Task: estimate the r2SCAN meta-GGA result for AlB2-type CaGa<sub>2</sub>.
Answer: shear modulus 34.8 GPa, Young's modulus (Y) 84.9 GPa, Poisson ratio 0.22, calculated density 4.35 g cm⁻³, K 44.8 GPa and universal anisotropy index (5G_V/G<sub>R</sub> + K<sub>V</sub>/K<sub>R</sub> − 6) 1.3

Q: What does r2SCAN meta-GGA give for NdRh2Si2 (I4/mmm)?
A: The shear modulus is 92.2 GPa, the Young's modulus (Y) is 230 GPa, the Poisson ratio is 0.25, the calculated density is 7.96 g cm⁻³, the K is 150 GPa and the universal anisotropy index (5G_V/G<sub>R</sub> + K<sub>V</sub>/K<sub>R</sub> − 6) is 0.36.

Q: What does r2SCAN meta-GGA give for Ca<sub>2</sub>MgPt<sub>3</sub>Zn<sub>4</sub> (P-4m2, no. 115)?
A: The shear modulus is 26.6 GPa, the Young's modulus (Y) is 72.4 GPa, the Poisson ratio is 0.36, the calculated density is 8.41 g cm⁻³, the K is 86.8 GPa and the universal anisotropy index (5G_V/G<sub>R</sub> + K<sub>V</sub>/K<sub>R</sub> − 6) is 0.48.

Q: What does r2SCAN meta-GGA give for La<sub>4</sub>Pd<sub>12</sub>Pt (Im-3m, no. 229)?
A: The shear modulus is 26.1 GPa, the Young's modulus (Y) is 73.3 GPa, the Poisson ratio is 0.40, the calculated density is 10.4 g cm⁻³, the K is 127 GPa and the universal anisotropy index (5G_V/G<sub>R</sub> + K<sub>V</sub>/K<sub>R</sub> − 6) is 0.04.

Task: estimate the r2SCAN meta-GGA result for Hf<sub>2</sub>ZrPd<sub>4</sub>As<sub>4</sub> (Pm, no. 6).
Answer: shear modulus 55.7 GPa, Young's modulus (Y) 147 GPa, Poisson ratio 0.32, calculated density 9.82 g cm⁻³, K 134 GPa and universal anisotropy index (5G_V/G<sub>R</sub> + K<sub>V</sub>/K<sub>R</sub> − 6) 0.24

Q: What does r2SCAN meta-GGA give for ordered SrIn<sub>1.5</sub>Al<sub>0.5</sub> (Cm, no. 8)?
A: The shear modulus is 26.9 GPa, the Young's modulus (Y) is 66.3 GPa, the Poisson ratio is 0.23, the calculated density is 5.29 g cm⁻³, the K is 41.5 GPa and the universal anisotropy index (5G_V/G<sub>R</sub> + K<sub>V</sub>/K<sub>R</sub> − 6) is 0.23.

Q: What does r2SCAN meta-GGA give for Sc<sub>2</sub>Mg<sub>5</sub>Zr (Amm2, no. 38)?
A: The shear modulus is 31.8 GPa, the Young's modulus (Y) is 79.6 GPa, the Poisson ratio is 0.25, the calculated density is 2.78 g cm⁻³, the K is 53.0 GPa and the universal anisotropy index (5G_V/G<sub>R</sub> + K<sub>V</sub>/K<sub>R</sub> − 6) is 4.3.

Q: What does r2SCAN meta-GGA give for Hf2Ti3Cu2 (R3m)?
A: The shear modulus is 45.5 GPa, the Young's modulus (Y) is 122 GPa, the Poisson ratio is 0.34, the calculated density is 8.77 g cm⁻³, the K is 124 GPa and the universal anisotropy index (5G_V/G<sub>R</sub> + K<sub>V</sub>/K<sub>R</sub> − 6) is 0.65.

Task: estimate the r2SCAN+U result for Sr<sub>3</sub>InCrO<sub>6</sub> (R-3c, no. 167).
Answer: shear modulus 69.4 GPa, Young's modulus (Y) 174 GPa, Poisson ratio 0.26, calculated density 5.76 g cm⁻³, K 119 GPa and universal anisotropy index (5G_V/G<sub>R</sub> + K<sub>V</sub>/K<sub>R</sub> − 6) 0.30

Q: What does r2SCAN+rVV10 give for Ag<sub>2</sub>CuSiTe<sub>4</sub> (I-4, no. 82)?
A: The shear modulus is 11.1 GPa, the Young's modulus (Y) is 31.3 GPa, the Poisson ratio is 0.40, the calculated density is 6.01 g cm⁻³, the K is 54.1 GPa and the universal anisotropy index (5G_V/G<sub>R</sub> + K<sub>V</sub>/K<sub>R</sub> − 6) is 1.6.

Task: estimate the r2SCAN meta-GGA result for CePt<sub>4</sub>In (F-43m, no. 216).
Answer: shear modulus 67.3 GPa, Young's modulus (Y) 179 GPa, Poisson ratio 0.33, calculated density 15.5 g cm⁻³, K 178 GPa and universal anisotropy index (5G_V/G<sub>R</sub> + K<sub>V</sub>/K<sub>R</sub> − 6) 0.28

Task: estimate the r2SCAN meta-GGA result for Sc<sub>5</sub>Ni<sub>4</sub>In (P4/mmm, no. 123).
Answer: shear modulus 46.5 GPa, Young's modulus (Y) 121 GPa, Poisson ratio 0.30, calculated density 5.63 g cm⁻³, K 102 GPa and universal anisotropy index (5G_V/G<sub>R</sub> + K<sub>V</sub>/K<sub>R</sub> − 6) 0.06

Task: estimate the r2SCAN meta-GGA result for Mg<sub>2</sub>Ir<sub>2</sub>Ga (P4/mbm, no. 127).
Answer: shear modulus 57.5 GPa, Young's modulus (Y) 151 GPa, Poisson ratio 0.31, calculated density 9.97 g cm⁻³, K 126 GPa and universal anisotropy index (5G_V/G<sub>R</sub> + K<sub>V</sub>/K<sub>R</sub> − 6) 1.0

Q: What does r2SCAN meta-GGA give for Fe<sub>4</sub>CoIr<sub>5</sub> (Pmmm, no. 47)?
A: The shear modulus is 113 GPa, the Young's modulus (Y) is 294 GPa, the Poisson ratio is 0.31, the calculated density is 15.6 g cm⁻³, the K is 252 GPa and the universal anisotropy index (5G_V/G<sub>R</sub> + K<sub>V</sub>/K<sub>R</sub> − 6) is 1.7.

Q: What does r2SCAN+rVV10 give for Sc<sub>5</sub>Te<sub>6</sub> (C2/m, no. 12)?
A: The shear modulus is 36.8 GPa, the Young's modulus (Y) is 90.7 GPa, the Poisson ratio is 0.23, the calculated density is 5.57 g cm⁻³, the K is 56.3 GPa and the universal anisotropy index (5G_V/G<sub>R</sub> + K<sub>V</sub>/K<sub>R</sub> − 6) is 0.84.

Task: estimate the r2SCAN meta-GGA result for ErNiBC (P4/nmm, no. 129).
Answer: shear modulus 99.3 GPa, Young's modulus (Y) 251 GPa, Poisson ratio 0.26, calculated density 8.82 g cm⁻³, K 176 GPa and universal anisotropy index (5G_V/G<sub>R</sub> + K<sub>V</sub>/K<sub>R</sub> − 6) 0.24